Calculated properties

formula  symmetry  case  functional  remark  result
a-In–Ga–Zn–O with cation ratio In:Ga:Zn = 2:3:1  -  O atom (bonded to 1 In and 2 Ga; 2.57 Å from the defect) at interstitial H (charge -1; as H on metal; nearest metals In at 1.9 Å, In at 2.0 Å, Ga at 2.7 Å, In at 3.1 Å and Zn at 3.2 Å)  r²SCAN  not checked against measurements; a learned potential made the glass; usually not the lowest form at this charge; includes a lasting rearrangement of the glass; without the cell's charged background, about 0.2 eV higher per unit of positive charge; with the core hole its sign may differ  initial-state O 1s binding-energy shift (relative to its element's mean in the defect-free film) 0.13 eV; initial-state O 1s binding-energy shift (relative to the same atom without the defect) -0.26 eV
bare TiN(100)  -  O atom (bonded to C and Si, and to Ti of the surface; O-C 1.41 Å, O-Si 1.83 Å, O-surface Ti 2.07 Å; one of 2 alike) of intact adsorbed Si(nPr)(OMe)3, coverage 0.56 per nm²  RPBE ΔSCF on r²SCAN+rVV10 geometries  not checked against measurements; the hole is probably overscreened in this small cell  core-level O 1s binding-energy shift (relative to O bonded to C and Si in gaseous Si(nPr)(OMe)3, after adding the adsorbate-free surface's work function) -2.43 eV
monoclinic HfO2  P21/c  Si on Hf's site next to Y on Hf's site, charge -1  r²SCAN  -  Bader charge of O (one atom 0.5 Å from the defect's centre) -1.50 e; Bader charge of Hf (one atom 2.5 Å from the defect's centre) 2.62 e; Bader charge of O (one atom 2.6 Å from the defect's centre) -1.30 e; Bader charge of O (one atom 2.7 Å from the defect's centre, the lower in value of 2 sorts there) -1.50 e; Bader charge of O (one atom 2.7 Å from the defect's centre, the higher in value of 2 sorts there) -1.36 e; Bader charge of O (one atom 2.8 Å from the defect's centre, the lower in value of 2 sorts there) -1.46 e
NiSi2  -  open [11-2] step on the (111) surface, fluorite-type, no reconstruction, one-trilayer-high step from the (375) vicinal surface, 9.5 Å wide terraces with full Si-Ni-Si termination, edge termination ranked third in stability by PBEsol at the midpoint of the chemical potential range, minimum coordination number 4 (on Ni), Si-deficient by 1 atom per period with respect to the crystal and its terraces  RPBE on rescaled PBEsol geometries  the same calculation in r2SCAN+rVV10 missed its lab check  step formation energy per period (chemical potentials midway between the pure elements' limits) 951 meV; step formation energy per length (chemical potentials midway between the pure elements' limits) 141.9 meV/Å; step formation energy per period (Ni-rich, at pure Ni's chemical potential) 717 meV; step formation energy per period (Si-rich, at pure Si's chemical potential) 1186 meV
HCN* → CN* + H* on Rh(100)  -  -  optB88-vdW//rev-vdW-DF2  not checked against measurements  reaction energy (each species adsorbed separately) -0.06 eV
isolated slab with 8 metal-atom layers built from bulk P42/nmc ZrO2 in the (100) orientation  -  indexed with a = 3.6 Å, b = 3.6 Å, c = 5.2 Å, coverage of 1 NH3 per 37 Å² on each surface  r²SCAN on r²SCAN+rVV10 geometries  not checked against measurements; it may have no barrier to the lower form; sensitive to the arrangement of H; only metastable  magnitude of the difference between its faces' vacuum levels 0.01 eV
4H-CSi  -  interstitial F neighboring Ti replacing Si, 4H polytype, charge +1, nearly C3v symmetry, local vibrational mode: the only one, mainly a stretch of C-F  HSE06 at r²SCAN's lattice  may lie within the host's longitudinal optical band  harmonic wavenumber 1045 cm-1
TiSi  Pnma  antisite disorder, long-range order parameter 0.75, where 1 is ordered and 0 random, begun with parallel moments  r²SCAN on PBEsol geometries  the lattice partly rebuilt itself on relaxing; a cell changed shape, which a film might not allow; this functional tends to overestimate metals' moments; relaxed without spin  mean size of an atom's magnetic moment 0.03 μB; largest size of an atom's magnetic moment 0.78 μB
oxygen vacancy in amorphous Al–Sn–Zn–O (Al:Sn:Zn = 1:2:4)  -  -  HSE06  a learned potential made the glass; not checked against measurements  standard deviation over sites of the lowest single-hop barrier (charge +2, the vacancy moves) 0.39 eV
single Co adatom on Mo(110) with Pb in a quarter of its top layer  -  -  r²SCAN+rVV10  not checked against measurements; the adatom is metastable, as it's lower once it enters or rearranges the surface; a lower route may have been missed; the added element's arrangement is assumed  barrier for exchange with a surface atom 1.519 eV
gas-phase dissociation Y(NH2)(NMe2)2⁺ → Y(NH2)(NMe2)⁺ + NMe2  -  -  ωB97M-V//ωB97X-D3(BJ)  not checked against measurements  dissociation energy at 0 K 1.87 eV
2H-MoS2  P63/mmc  F on S's site next to interstitial H, 2H polytype, at the measured lattice, charge -1, Cs symmetry, local vibrational mode: the 2nd highest of 4  HSE06  -  harmonic wavenumber 1099 cm-1
Ge(111) surface covered with adsorbed hydrogen  -  reaction GeH3SiH3(g) + H* → SiH3* + GeH4(g) (exchange with a surface group; the two bonds swap partners) at a surface Ge atom, 1.25 nm² supercell  transition-state theory on ωB97M-V//r²SCAN+rVV10 with a CCSD(T) cluster correction  not checked against measurements  log10 of the rate of crossing the barrier in s⁻¹ (from the gas at 1 Torr, per free site, 300 °C) -17.3; log10 of the rate of crossing the barrier in s⁻¹ (from the gas at 1 Torr, per free site, 400 °C) -14.3; log10 of the rate of crossing the barrier in s⁻¹ (from the gas at 1 Torr, per free site, 500 °C) -12.1; log10 of the rate constant of crossing the barrier in s⁻¹ (from the adsorbed state, 300 °C) -8.9; log10 of the rate constant of crossing the barrier in s⁻¹ (from the adsorbed state, 400 °C) -5.7; log10 of the rate constant of crossing the barrier in s⁻¹ (from the adsorbed state, 500 °C) -3.3
the reaction Ta(CH3)3Cl2* + H* → Ta(CH3)3Cl* + HCl* on Si-terminated TaSi2(10-12) precovered with 13.8 H per nm²  -  1.53 nm² cell  rev-vdW-DF2  the layer rearranges into a higher form than its reference, and a lower one may exist  Ta-Cl distance in the transition state (breaking bond) 3.67 Å; Cl-H distance in the transition state (forming bond) 1.38 Å; magnitude of the transition state's imaginary frequency (rigid slab) 52 cm-1; net Bader charge on the adsorbate in the transition state 0.37 e; zero-point correction to the forward barrier -0.12 eV
GaN(0001) covered by 3/4 ML OH + 1/4 ML H2O at Ga atop sites  -  band of the torsion of OH bonded to Ga (mixed with the Ga-O stretch of OH2 bonded to Ga; the 3rd highest in wavenumber of 4 such; one mode per cell), 1.0 nm² surface cell  rev-vdW-DF2  the slab has an unscreened polarization field  harmonic wavenumber 445 cm-1
HfZrO4  Pc  Y on Zr's site, polar orthorhombic phase, Hf and Zr in alternate (001) planes, charge +1, spin 1, about C1 symmetry, nucleus: Zr with 7 O at 2.08 to 2.19 Å, 2.13 Å from the atom with the most spin  HSE06  a lower, rearranged state exists; the isotropic part is numerically unsure by about 3 MHz; the isotropic part lacks core polarization  isotropic ⁹¹Zr hyperfine coupling a 8.22 MHz
MgZnO2  Pmc21  interstitial Cu, an ordered alloy, in the growth that favours it most, with chemical potentials relative to the elements of 0 eV for Cu  r²SCAN with HSE06 band edges  a lower state may be missing; the defect may not keep this charge in a larger cell; an unsure finite-size correction; not checked against measurements  formation energy with Fermi level at valence band top (charge +3) -0.59 eV
Os  P63/mmc  Ga migration by the vacancy mechanism, on Os's site, paired with a vacancy of Os  RPBE on r²SCAN geometries  the same calculation in r2SCAN missed its lab check on differences between solutes  activation energy of diffusion with equilibrium vacancies 5.45 eV; activation energy of diffusion at a fixed vacancy concentration 2.37 eV
a-In–Ga–Zn–O with cation ratio In:Ga:Zn = 3:2:1  -  Ga atom (bonded to 4 O; 3.80 Å from the defect) at an O vacancy (charge 0; the missing O was bonded to 1 In, 1 Ga and 1 Zn; nearest metals Zn at 1.6 Å, Ga at 1.6 Å, In at 2.2 Å, Ga at 3.2 Å and Ga at 3.7 Å)  LAK on r²SCAN geometries  such values missed their lab check; a learned potential made the glass  quadrupole coupling C_Q of ⁷¹Ga -17.4 MHz
Nb(110) (clean surface)  -  ordered monolayer of the carboxylic acid C7H6O2 (R-COOH → RCOO* + ½ H2, R = phenyl), packing density 3.72 molecules/nm², 2 per supercell  BEEF-vdW on rev-vdW-DF2 geometries  this kind of calculation missed its lab check; such changes were mostly too negative; a carboxylate has bent over, and binds through its carbon too  change in work function on coating -0.99 eV
amorphous In-Ga oxide (In:Ga = 2:1)  -  Ga atom (neighbours O at 1.83, 1.83, 1.87 and 1.94 Å; nearest metal In at 3.20 Å), defect-free, quenched sample 7  r²SCAN ΔSCF  not checked against measurements; a learned potential made the glass  core-level Ga 2p binding-energy shift (relative to its element's mean in the defect-free film) 0.06 eV
N2TaTi  I41/amd  hydrogen trapped by the nitrogen vacancy, hydrogen with 3 Ti and 3 Ta in its coordination shell  r²SCAN  not checked against measurements; the real crystal is probably full of vacancies, unlike this ideal one  binding energy of interstitial H to the vacancy (positive if they attract, without zero-point energy) 2.31 eV; binding energy of interstitial H to the vacancy (positive if they attract, with zero-point energy) 2.41 eV
α-AlF3(01-12) with one extra AlF3 formula unit  -  ligand transfer F* + SnCl4 → Cl* + SnFCl3, which hands Cl to the added Al atom (originally bonded to 5 F), 1.92 nm² supercell  transition-state theory on rev-vdW-DF2//r²SCAN+rVV10  r2SCAN+rVV10 missed its lab check on barriers; a lower path may exist; the products lie above the transition state  log10 of the rate of crossing the barrier in s⁻¹ (from the gas at 1 Torr, per free site, 150 °C) -6.7; log10 of the rate of crossing the barrier in s⁻¹ (from the gas at 1 Torr, per free site, 250 °C) -5.2; log10 of the rate of crossing the barrier in s⁻¹ (from the gas at 1 Torr, per free site, 350 °C) -4.2; log10 of the rate constant of crossing the barrier in s⁻¹ (from the adsorbed state, 150 °C) -6.6; log10 of the rate constant of crossing the barrier in s⁻¹ (from the adsorbed state, 250 °C) -2.7; log10 of the rate constant of crossing the barrier in s⁻¹ (from the adsorbed state, 350 °C) -0.1
bare alpha-MoO3(010)  -  ligand transfer O* + SOBr2 → O-SOBr* + Br*, which hands Br to a top Mo atom (originally bonded to 6 O), 1.29 nm² supercell  RPBE//r²SCAN+rVV10  not checked against measurements; the slab may be too thin  adsorption energy before reaction (negative if bound) 0.35 eV; reaction energy (from the separated reactants to the product) 2.13 eV
adsorbate-free β-Ga2O3(010)  -  reacted hexafluorobutadiene (split into F (on Ga) and C4F5 (on Ga and O)), adsorption density 0.73 nm⁻²  r²SCAN on r²SCAN+rVV10 geometries  the surface is metastable, as it has a lower form; other products may be lower  shift of the vacuum level by the adsorbate (relative to the adsorbate-free surface) 0.68 eV
(001)-oriented monoclinic HfO2 between (001)-oriented TaN electrodes  -  N atom (bonded to 3 Ta at 2.06 to 2.68 Å and 2 Hf at 2.10 to 2.15 Å; 0.8 Å from the defect's centre; 1.5 Å into the monoclinic HfO2(001) from the electrode's outer plane) at an O vacancy (1.9 Å into the monoclinic HfO2(001) from the electrode's outer plane) in a stack  r²SCAN ΔSCF  atoms' shifts narrowly missed their lab check; one small model of the interface; the stack has a lower, rebuilt form; atoms move off their sites  core-level N 1s binding energy (from the Fermi level, calibrated to one measured line) 397.05 eV; core-level N 1s binding-energy shift (relative to the mean line inside the electrode without the defect) -0.66 eV
Ca and Ge co-doped wurtzite GaN (12.5% and 12.5% of cation sites, respectively)  -  fully relaxed, one Ga36Ca6Ge6N48 SQS, uniform switching through the layered hexagonal (P6_3/mmc) structure  PBEsol  the same calculation in r2SCAN+rVV10 missed its lab check; real films switch at far lower fields  intrinsic coercive field from the path's steepest slope (forward) 37.5 MV/cm; intrinsic coercive field from the path's steepest slope (backward) 37.7 MV/cm
Re  P63/mmc  isolated 0.72 nm thick (10-10) slab, 6 atomic layers thick, outermost Re layer on each side 0.80 Å from the subsurface layer before relaxation  RPBE on rescaled r²SCAN geometries  this method missed its lab check on elements' work functions  work function 4.53 eV
ZnF2 surface with (110) orientation  -  reaction Zn* + 2 F* + CF3COOH(g) → Zn vacancy + ZnF(CF3COO)(g) + HF(g) at a top Zn atom (originally bonded to 5 F), 1.65 nm² supercell  RPBE//r²SCAN+rVV10  r2SCAN+rVV10 missed its lab check on which materials etch  overall reaction energy per atom removed 1.84 eV
the gas-phase dissociation BPhCl2 → BCl2 + Ph  -  -  ωB97M-V//ωB97X-D3(BJ)  not checked against measurements  bond dissociation energy at 0 K 5.19 eV
amorphous In-Zn oxide (In:Zn = 1:5)  -  O atom (bonded to 3 In and 1 Zn; 2.94 Å from the defect) at an O vacancy holding two H (charge 0; as two H on metals; the missing O was bonded to 2 In and 2 Zn; nearest metals Zn at 1.9 Å, In at 2.2 Å, In at 2.5 Å, Zn at 2.7 Å and Zn at 3.6 Å)  LAK on r²SCAN geometries  such values missed their lab check; a learned potential made the glass  quadrupole coupling C_Q of ¹⁷O 2.31 MHz
bare β-Si3N4(0001)  -  surface Si atom (bonded to 3 N, and to O of the adsorbate; 0.2 Å below the adsorbate-free surface's top heavy atom) beside intact adsorbed HCOOH, coverage 0.67 per nm²  r²SCAN on r²SCAN+rVV10 geometries  the surface is metastable, as it has a lower form; at best metastable, as a reacted form is lower  Bader charge of Si (ground state) 3.10 e; Bader charge of Si (with the core hole, counting its charge) 3.10 e